r2SCAN+rVV10 gives monoclinic C₁₂H₉F₆N₄P (#4) a volume per atom of 10.6 Å³/atom.
r2SCAN+rVV10 predicts that triclinic C₈H₇F₃O₆PbS (#2) has a volume per atom of 11.0 Å³/atom.
r2SCAN+rVV10 gives MgHg4S5 (I-4m2) a volume per atom of 24.9 Å³/atom.
r2SCAN meta-GGA predicts that tetragonal In₂Mg₉Zn (#123) has a volume per atom of 21.4 Å³/atom.
r2SCAN meta-GGA gives tetragonal BaO₄PaRb (#107) a volume per atom of 19.1 Å³/atom.
r2SCAN meta-GGA predicts that YCo2RhB (P4/mmm) has a volume per atom of 13.3 Å³/atom.
r2SCAN+U+rVV10 gives KTl2MnCl6 (P-1) a volume per atom of 28.2 Å³/atom.
r2SCAN+U predicts that orthorhombic I₄KPu (#36) has a volume per atom of 49.8 Å³/atom.